Compound  Case  Theory  Remark  Result
adsorbate-free Ta(110)  surface Ta atom (bonded to 10 Ta, and to O of the adsorbate; 0.1 Å above the adsorbate-free surface's top heavy atom; Ta-Ta 2.76 to 3.51 Å, Ta-adsorbate O 2.44 Å) beside intact adsorbed hexafluoroacetylacetone (enol), coverage 0.81 per nm²  PBEsol ΔSCF on r2SCAN+rVV10 geometries  its lab check passed, but had no case like this  core-level Ta 4f7/2 binding energy (from the Fermi level, calibrated to one measured line) 22.05 eV; core-level Ta 4f7/2 binding-energy shift (relative to the substrate's own line) 0.48 eV
bare θ-TaN(0001), ending in Ta  surface Ta atom (bonded to 3 N and H, and to C of the adsorbate; level with the adsorbate-free surface's top heavy atom; one of 2 alike) beside reacted SiMe3Cl (split into C2H6Si (on Ta), CH3 (on Ta) and Cl (on Ta)), coverage 1.12 per nm²  RPBE ΔSCF on r2SCAN+rVV10 geometries  its lab check passed, but had no case like this; the surface is metastable, as it has a lower form; its calibration, in a metal, may not carry over; other products may be lower  core-level Ta 4f7/2 binding energy (from the Fermi level, calibrated to one measured line) 22.64 eV